CGaMnTi (space group No. 187) | SCAN+rVV10 | density of states within about 0.4 eV of the Fermi level 0.602 states/eV per atom | spin polarisation near the Fermi level 0.34 % | largest spin moment on one atom 2.336 μB
Sr3PtAl3Sn2 (space group P-62m) | DFT (PBEsol) | volume 24 Å³/atom
Ag2Cu (space group No. 156) | mTASK | density of states within about 0.4 eV of the Fermi level 0.241 states/eV per atom
BaS3Sr2 (space group No. 15) | r2SCAN+D3(BJ)+SOC | formation energy -2.5 eV/atom